[r2SCAN on r2SCAN+rVV10 geometries] α-cristobalite SiO2(101) with 4.9 Q³ silanols/nm², surface O atom (bonded to Si, and to Sb of the adsorbate; 0.3 Å below the adsorbate-free surface's top heavy atom) beside the adsorbed product of the step O-Sb(OEt)2* + H2O → O-Sb(OH)(OEt)* + EtOH (earlier: Sb(OEt)3 binds at O-H and loses OEt as EtOH), surface coverage 0.61 nm⁻² (remark: the product may have lower forms): O Bader charge (ground state) = -1.48 e
[r2SCAN on r2SCAN+rVV10 geometries] OH-terminated m-HfO2(001) (7.6 bridging OH nm⁻²), surface O atom (bonded to 2 Hf, and to Al of the adsorbate; 0.4 Å below the adsorbate-free surface's top heavy atom) beside reacted AlCl3 (split into AlCl2 (on Hf and O) and Cl (on Hf)), surface coverage 0.95 nm⁻² (remark: other products may be lower): O Bader charge (ground state) = -1.41 e, q_Bader(O) with the core hole (hole charge included) = -0.84 e
[r²SCAN] ordered Hf0.5Zr0.5O2 [Pc], scandium-strontium pair (ScHf–SrHf), polar orthorhombic phase, alternating Hf/Zr (001) layers, charge state -1: 2-atom average of the O net atomic charge (Bader) at 3.0 Å from the defect center = -1.33 e, 2-atom average of the O net atomic charge (Bader) at 3.5 Å from the defect center = -1.33 e, Bader charge of one O atom 3.7 Å from the defect center = -1.33 e, Bader charge of one O atom 3.8 Å from the defect center = -1.35 e, 2-atom average of the O net atomic charge (Bader) at 4.2 Å from the defect center = -1.33 e
[r2SCAN on r2SCAN+rVV10 geometries] adsorbate-free Ti (0001) facet, O atom (in C3H7O; bonded to C, and to 3 Ti of the surface) of reacted iPrOH (split into C3H7O (on Ti) and H (on Ti)), surface coverage 0.84 nm⁻² (remark: other products may be lower): O Bader charge (ground state) = -1.27 e, q_Bader(O) with the core hole (hole charge included) = -0.79 e, increase in the adsorbate's Bader electron population with the core hole (an overestimate of the charge transfer) = 0.42
[r2SCAN on r2SCAN+rVV10 geometries] a-Al2O3 (7.2 OH/nm²), O atom (bonded to H and P; accepting an H bond from O, donating an H bond to O) of intact adsorbed BuPO3H2, surface coverage 0.45 nm⁻² (remark: one small patch, and a learned potential made the glass; the surface is metastable, as it has a lower form): O Bader charge (ground state) = -1.48 e, q_Bader(O) with the core hole (hole charge included) = -0.88 e, increase in the adsorbate's Bader electron population with the core hole (an overestimate of the charge transfer) = 0.16
[r2SCAN on r2SCAN+rVV10 geometries] OH-terminated β-Ga2O3(010) with 5.8 terminal and 5.8 bridging hydroxyls per nm², surface O atom (bonded to 2 Ga, and to Ga of the adsorbate; 2.1 Å below the adsorbate-free surface's top heavy atom) beside the adsorbed product of the step O-GaMe2* → O-Ga(CH2)* + CH4 (earlier: GaMe3 binds at O-H and loses Me as CH4), surface coverage 0.73 nm⁻² (remark: the product may have lower forms): O Bader charge (ground state) = -1.30 e, q_Bader(O) with the core hole (hole charge included) = -0.78 e
[r2SCAN on r2SCAN+rVV10 geometries] Ru(0001), with a full layer of H in fcc hollows, O atom (bonded to C and Si; one of 3 alike) of intact adsorbed (3-aminopropyl)triethoxysilane, coverage 0.63 per nm² (remark: at best metastable, as a reacted form is lower): O Bader charge (ground state) = -1.40 e, difference between the highest and lowest initial-state O 1s shifts of like atoms = 0.19 eV
[r2SCAN on r2SCAN+rVV10 geometries] fully OH-functionalized Si(111), one OH per top-layer atom, surface O atom (bonded to 2 H and Si; donating an H bond to Br, donating an H bond to O; 0.1 Å below the adsorbate-free surface's top heavy atom) beside reacted HBr (split into Br (with no bond to the surface) and H (on O)), surface coverage 0.87 nm⁻² (remark: an idealized termination; other products may be lower): O Bader charge (ground state) = -1.46 e, q_Bader(O) with the core hole (hole charge included) = -0.92 e